DFT results

According to HSE06 ΔSCF on r2SCAN+rVV10 geometries, an Al atom (in C4H10AlO; bonded to O and C, and to 2 O of the surface) of reacted AlMe2(OiPr) (split into C4H10AlO (on Hf and O) and CH3 (on Hf)) on bare monoclinic HfO2(001) (coverage 0.95 per nm²) (remark: not checked against measurements; the surface is metastable, as it has a lower form; other products may be lower) has an Al 2p3/2 XPS chemical shift with respect to Al bound to O and 2 C in gas-phase dimethylaluminium isopropoxide of -0.25 eV.

According to r2SCAN, Fe at the Σ19 (116)[1-10] symmetric tilt grain boundary in bcc Mo (one solute atom per 0.61 nm²) (remark: only its sign was checked against measurements) has a ΔW_sep per solute atom (Rice-Wang), solute at the most stable site of either fracture surface, negative for embrittlement of 0.04 eV and a work of separation with solute minus that without, per area (solute at the most stable site of either fracture surface) of 0.01 J m-2.